Simulation summary

According to PBEsol, the titanium cobalt silicide TiCoSi (Pnma, No. 62) has a density of states within about 0.4 eV of the Fermi level of 0.767 states/eV per atom.
At the LDA level, a Te-on-As substitution (TeAs) in GaAlNAs (R3m, No. 160) (1 in every 7 substituted) shows a density of states within about 0.4 eV of the Fermi level of 0.138 states/eV per atom.
At the AM05 level, LiPd2Sn (Fm-3m) shows a density of states within about 0.4 eV of the Fermi level of 0.405 states/eV per atom.
According to PBEsol, a N-on-C substitution (NC) (site 1 of 4) in zirconium tantalum carbide ZrTa7C8 (P2/m, No. 10) (12.5% N substitution) has a density of states within about 0.4 eV of the Fermi level of 0.304 states/eV per atom.